Simulation summary

Task: estimate the PBEsol (partly with r2SCAN force constants) + T-matrix and Boltzmann transport result for As substituting for Zn (AsZn) in zinc-blende ZnSe (+1 charge state, 1 × 10²⁰ defects per cm³, excluding phonon scattering by free carriers) (remark: the same calculation in r2SCAN missed its lab check on dopants that give free carriers; the defect's scattering is probably a little low; from a small supercell, whose images affect the defect strongly).
Answer: κ_lat at 300 K with boundary scattering (L = 20 nm) 3.13 W m⁻¹ K⁻¹, κ_lat at 300 K with boundary scattering (L = 100 nm) 5.49 W m⁻¹ K⁻¹ and κ_lat at 300 K with boundary scattering (L = 1000 nm) 8.43 W m⁻¹ K⁻¹